Calculated properties

compound, case, theory, result
"initially bare Al(111), then modified (added O: 1.2 per nm²)", "recoil ejection of Al from the surface, kick along the outward normal to the Al atom, which has 9 Al-Al and 1 Al-O bonds to the surface and lies 0.76 Å below the highest atom, 0.83 nm² cell at 0 K, one trajectory after a recoil of 5.224 eV", r2SCAN molecular dynamics, Al restoring force (t = 75.3 fs) 1.18 eV/Å; Al restoring force (t = 93.3 fs) 0.82 eV/Å; Al restoring force (t = 120.3 fs) 0.38 eV/Å; Al restoring force (t = 150.3 fs) 0.24 eV/Å
(10-10) surface of AlN with one OH bonded to each surface Al and one H bonded to each surface N, "recoil ejection of Al from the surface, single trajectory, Al bonded to 4 N atoms of the slab and 3.09 Å lower than the highest atom, given 24.74 eV of kinetic energy along the outward normal, 0.93 nm² supercell, T = 0 K", r2SCAN molecular dynamics, Al restoring force (t = 97.39 fs) 0.43 eV/Å; Al restoring force (t = 113.34 fs) 0.26 eV/Å